monoclinic GdNbO<sub>4</sub> (C2/c, no. 15), (1 1 0) slab, 9.6 Å slab
functional: SevenNet-0 (machine-learned potential)
surface formation energy: 0.95 J m-2

monoclinic Cu<sub>2</sub>CdSnS<sub>2</sub>Se<sub>2</sub> (C2, no. 5), Ga substitutional on Sn, 1 out of 4
functional: HSE06
remark: doubtful: the k-mesh, or the interpolation on it, may be too coarse
theoretical largest E<sub>g</sub> near the Fermi energy: 1.006 eV

rhombohedral Zr<sub>3</sub>ON (R3c, no. 161)
functional: MACE-MPA-0 (machine-learned potential)
bulk elastic modulus: 200 GPa

cubic LiBa<sub>4</sub>Ta<sub>3</sub>O<sub>12</sub> (Im-3m, no. 229), neutral Li on the Ta site, 40 atoms per supercell
functional: r2SCAN+D3(BJ)-ATM
total magnetic moment per cell: 4 Bohr magnetons
maximum spin magnetic moment on a single atom: 0.843 Bohr magnetons

tetragonal TiRu<sub>2</sub>Al (P4/mmm, no. 123), (1 1 0) slab, 6.4 Å slab
functional: r2SCAN
electron work function: 4.63 eV

hexagonal TaMo<sub>3</sub>Se<sub>8</sub> (P-6m2, no. 187), Bi substitutional on Se (site 3 of 4), 3.12% Bi-doped
functional: r2SCAN+D3(BJ)
a: 3.345 angstrom
cell parameter along the c axis: 26.04 angstrom
⟨d<sub>NN</sub>⟩ (dopant site, 3-fold coordination): 2.878 angstrom
relative change in volume per atom: 0.708 %

Hf6CN5 (C2/m)
functional: PBEsol
E<sub>form</sub>: -1.82 eV/atom

beta-PbO<sub>2</sub> (P4<sub>2</sub>/mnm, no. 136), (1 0 0) slab, 5.0 Å slab
functional: PBEsol
electron affinity (EA): 6.89 eV